{"formula": "HfGe₄SiN₈", "sg": "R3m", "xc": "HSE06@PBE", "theoretical smallest direct gap [eV]": 3.131}
{"formula": "HfSnO₄", "sg": "Cmmm", "case": "(001) biaxial strain, ε = +3%", "xc": "PBEsol", "theoretical smallest direct gap [eV]": 2.038}
{"formula": "MoSSe", "sg": "P63mc", "xc": "r2SCAN", "theoretical smallest direct gap [eV]": 1.703}
{"formula": "Hf2Zr2TiO10", "sg": "R-3m", "xc": "HSE06", "theoretical smallest direct gap [eV]": 3.718}